According to PBEsol, PdPtAuCu2 in Cm (at 5 GPa) (remark: without LO-TO splitting) has a maximum zone-center phonon frequency (no LO-TO splitting) of 225 cm-1. According to CHGNet 0.3.0 (machine-learned potential), CoSb2-type iridium dinitride ((010)-plane biaxial strain: -2.4%) (remark: doubtful; without LO-TO splitting) has a maximum zone-center phonon frequency (no LO-TO splitting) of 839 cm-1. According to r2SCAN, ZnB2O4 in Cccm (remark: without LO-TO splitting) has a maximum zone-center phonon frequency (no LO-TO splitting) of 1247 cm-1. At the MACE-MPA-0 (machine-learned potential) level, Y3LuB4 in Cm (+1.6% biaxial strain in the (001) plane) (remark: without LO-TO splitting) shows a maximum zone-center phonon frequency (no LO-TO splitting) of 857 cm-1. At the PET-MAD-S 1.6 (machine-learned potential) level, ordered In$_{0.25}$Ga$_{0.25}$Al$_{0.5}$Sb in P3m1 (remark: without LO-TO splitting) shows a maximum zone-center phonon frequency (no LO-TO splitting) of 322 cm-1. According to r2SCAN, CsIF$_6$ (cesium hexafluoroiodate(V)) in R$\bar{3}$ ((10$\bar{1}$0)-plane biaxial strain: -2%) (remark: without LO-TO splitting) has a maximum zone-center phonon frequency (no LO-TO splitting) of 566 cm-1. At the SevenNet-0+D3(BJ) (machine-learned potential) level, SSeSi in C2/m ((001)-plane biaxial strain: -4.5%) (remark: without LO-TO splitting) shows a maximum zone-center phonon frequency (no LO-TO splitting) of 590 cm-1. Measurements on unstrained Sn (β-Sn, I41/amd) find a highest zone-centre phonon of 132.5 cm⁻¹ (Γ5 mode, neutron scattering). At the LDA+SOC level, β-Sn in I41/amd (+1% uniaxial strain along [001]) (remark: without LO-TO splitting) shows a maximum zone-center phonon frequency (no LO-TO splitting) of 136 cm-1.